First-principles data

Ca2CuAu (Cmmm) by PBEsol -> V/N 22.1 A^3/atom
fluorite-type CoSi2 (Fm-3m) by optB88-vdW -> average DOS within approximately ±0.4 eV of the Fermi level 0.396 states/eV per atom
Cs3Bi2Cl9 (cesium nonachlorodibismuthate) (#150), (10-11)-oriented surface, 10.8 Å slab by PBEsol -> ionization potential (IP) 6.34 eV
RuB (ruthenium monoboride) (#109), (110)-oriented surface, 7.0 Å slab by optPBE-vdW (remark: doubtful: it includes the strain energy of another functional's geometry) -> surface energy σ 2.85 J m-2
MgYPt4Al2 intermetallic (#166) by r2SCAN -> average DOS within approximately ±0.2 eV of the Fermi level 0.400 states/eV per atom
LaRhAl2 intermetallic (#63), (001)-oriented surface, 10.9 Å slab by v2-sregTM -> workfunction 3.95 eV
AgBaSF (#129) by HSE06 -> computed minimum vertical band gap 2.501 eV
Cs2VCl4Br2 (I4/mmm), Ba substituting for Cs, 1 in 8 by vdW-DF -> average DOS within approximately ±0.4 eV of the Fermi level 0.417 states/eV per atom, spin polarization ratio near the Fermi energy 99.71 %, total magnetic moment per cell 5 μB, largest local magnetic moment (spin contribution) 1.333 μB
CoPt4 intermetallic (#87), (110)-oriented surface, 8.6 Å slab by HSE06 -> computed band gap 0.00 eV
La3Sb2S (#164) by r2SCAN -> V/N 31.8 A^3/atom
HgZn2Se3 (mercury zinc selenide) (#9), Au_Hg center, substitution level 1/6 by r2SCAN+SOC (remark: doubtful: it includes the strain energy of another functional's geometry) -> energy of substitution 1.37 eV
ordered Ge0.375Si0.625 (#121), neutral V_Si center (next to 3 Ge and 1 Si), supercell size: 64 atoms by LDA (remark: doubtful: the moment doesn't fit the electron count, so bands are partly filled on this k-mesh) -> total magnetic moment per cell 0.694 μB, largest local magnetic moment (spin contribution) 0.141 μB
ScPd4Au3 intermetallic (#139), (100)-oriented surface, 10.2 Å slab by HSE06 -> average DOS within approximately ±0.2 eV of the Fermi level 0.206 states/eV per atom
AcIrCoO6 (P312) by PBEsol -> lattice parameter a 5.086 Å, c-axis length 5.241 Å
Ir7Rh2 (P-31m), (11-20) surface, 7.0 Å film by r2SCAN+D3(BJ)+SOC (remark: doubtful: it includes the strain energy of another functional's geometry) -> surface energy σ 3.45 J m-2
TaMo3Se8 (tantalum molybdenum selenide) (#187) by vdW-DF-C09 -> average DOS within approximately ±0.4 eV of the Fermi level 0.209 states/eV per atom
Sc4Ag2CuAl intermetallic (#166), Mg_Ag center, substitution level 1/8 by r2SCAN -> lattice parameter a 4.785 Å, c-axis length 23.33 Å, average nearest-neighbor distance at the 14-coordinate dopant site 3.116 Å, change in cell volume per atom 0.713 %
Y6As5Bi (C2/m) by HSE06 -> average DOS within approximately ±0.4 eV of the Fermi level 0.080 states/eV per atom
ZrTi4Pt3Si8 (zirconium titanium platinum silicide) (#6), Pd_Pt center (site 2 of 3), substitution level 1/6 by SG4 -> average DOS within approximately ±0.4 eV of the Fermi level 0.543 states/eV per atom
Pd5CuSe8 (palladium copper selenide) (#119), neutral V_Se center (next to 4 Pd), 28-atom simulation cell, with respect to the elemental phases by r2SCAN -> formation energy E_f 1.47 eV
ordered In0.25Al0.75As0.75Sb0.25(11-20) slab (#160), 10.4 Å slab by PBEsol -> computed band gap 0.56 eV
Ba2Ga6SiGe (Amm2) by r2SCAN -> average DOS within approximately ±0.4 eV of the Fermi level 0.218 states/eV per atom
Sc3ZrGe2C2 (P3m1), Hf substituting for Sc (site 1 of 3), 1 in 12 by r2SCAN+SOC (remark: doubtful: it includes the strain energy of another functional's geometry) -> energy of substitution -0.42 eV
RhPt2Cu8 (C2/m), (100) surface, 12.7 Å film by HSE06 -> computed band gap 0.00 eV